First-principles data

(010)-oriented MnIr5 surface (space group Cmmm), film thickness 5.7 Å by r²SCAN (remark: doubtful: it includes the strain energy of another functional's geometry) => surface formation energy 2.89 J/m2
(311)-oriented antifluorite Li2O surface, film thickness 13.8 Å by PBEsol => surface formation energy 1.55 J/m2